Simulation summary

formula  case  functional  remark  result
Si(100)-(2×1) surface with every surface dimer terminated by one H per atom  etch step F2(g) → F (on a further Si) + F (on its neighbour Si), with the surface's Si-Si parted (the first reaction of F2 near the Si-Si dimer bond of (*Si)2(*SiH)SiH; doped with As; As in place of a subsurface Si, two bonds from the site), 1.18 nm² surface cell  r2SCAN+rVV10  this method missed its lab check on barriers; another bond may react more easily; no saddle was found  reaction barrier with respect to the path's starting point 0.00 eV
N_O in amorphous In-Ga-Zn-O (In:Ga:Zn = 2:3:1)  O site originally coordinated by two Ga at 1.83 and 1.87 Å and one In at 2.16 Å  HSE06  a learned potential made the glass; not checked against measurements, and a related check on crystals missed; one site in one model  transition level ε(+/-) measured from the VBM 1.38 eV
the C54 TiSi2(001) / 3.4 F atoms per nm² / C54 TiSi2(001) junction  listed from the bottom up, close-packed rows parallel, with a the shortest axis and c the longest  LAK + Landauer transport  the same calculation in r2SCAN missed its lab check on sharp joins of pure metals; an idealized interface  resistance–area product (RA) 1.97 fΩ m²; mean electron reflectivity 51.7 %; areal Landauer conductance 0.2622 ×10¹⁵ S/m²
amorphous In-Ga oxide (In:Ga = 1:2)  Ga atom (bonded to 4 O; 3.34 Å from the defect) at interstitial H (charge +1; as a hydroxyl; nearest metals Ga at 2.5 Å, Ga at 2.5 Å, Ga at 2.7 Å, Ga at 3.3 Å and Ga at 3.5 Å)  r²SCAN  such values missed their lab check; a learned potential made the glass  ⁷¹Ga quadrupole coupling C_Q (eQV_zz/h) 29.1 MHz; quadrupole asymmetry parameter η 0.71